First-principles data

Calculations on AlIn in P4/mmm with rSCAN (remark: doubtful: the cell and its end members may not have kept one structure) yield an energy of mixing from Al and In in the Fm-3m structure of 202.6 meV/atom. With MACE-MPA-0 (machine-learned potential), we obtain for Al3In in Pm-3m an energy of mixing from Al and In in the Fm-3m structure of 145.5 meV/atom.